chromium ruthenium iridium germanide (CrRuIrGe) (space group F-43m) by DFT-PBE => formation enthalpy -0.1 eV per atom
potassium lead iodide (KPb2I5) (space group I4/mcm) by r²SCAN+rVV10 => formation enthalpy -1.0 eV per atom
SOF4 (space group Imm2) by r²SCAN+rVV10 => formation enthalpy -1.7 eV per atom
vanadium iridium platinum boride (V4IrPtB4) (space group Pmmm) by DFT-r2SCAN => formation enthalpy -0.7 eV per atom
lanthanum iodide (LaI2) (space group P-3m1), spin polarization neglected by r²SCAN+rVV10 => formation enthalpy -1.6 eV per atom
CaPt4Zn2 (space group I4/mmm) by DFT-r2SCAN => formation enthalpy -0.6 eV per atom
YRh2B2C (space group I4/mmm), no spin by DFT-r2SCAN => formation enthalpy -0.7 eV per atom
Tb4N2Se3 (space group C2/m) by DFT-r2SCAN => formation enthalpy -2.1 eV per atom